DFT results

1. Cl₁₀K₄ORe₂ (No. 69), W_Re center, 1 in every 4 substituted: GGA-PBEsol (remark: not the ground state) substitution energy E_sub -1.11 eV
2. AgCu₄Ni₈Sn₃ (No. 47), Cd_Sn center (site 1 of 2), 1 in every 6 substituted: GGA-PBEsol substitution energy E_sub 0.93 eV
3. BO₂SeY (No. 36), Cl_O center (next to 2 B), 1 in every 12 substituted: mBEEF (remark: doubtful: it includes the strain energy of another functional's geometry) substitution energy E_sub 6.90 eV
4. CoPt₂ (No. 189), Cu_Pt center (12-fold site), 1 in every 18 substituted: GGA-PBEsol substitution energy E_sub 0.15 eV
5. Ga₂Sn₃Sr₃ (No. 11), Zn_Sn center (9-fold site), 1 in every 12 substituted: GGA-PBEsol substitution energy E_sub 0.78 eV
6. MoSi2-type Au2Al (I4/mmm), As substituting for Al, 1 in 9: r²SCAN+rVV10 substitution energy E_sub 1.94 eV
7. SrCu2O3 (Cmmm), Ca substituting for Cu, 1 in 12: r²SCAN substitution energy E_sub -3.72 eV
8. ZrSe₂ (zirconium diselenide) (No. 129), Bi_Se center (8-fold site), 1 in every 16 substituted: PET-OMat-S (machine-learned potential) substitution energy E_sub 2.37 eV